First-principles data

InP, palladium-for-indium substitution by HSE → nearest-neighbour Pd–P distance, charge state +1 2.33 Å, off-centre displacement of the Pd atom at charge +1 0.18 Å, nearest-neighbour Pd–P distance, charge state 0 2.36 Å, off-centre displacement of the Pd atom at charge 0 0.08 Å, nearest-neighbour Pd–P distance, charge state -1 2.37 Å, off-centre displacement of the Pd atom at charge -1 0.10 Å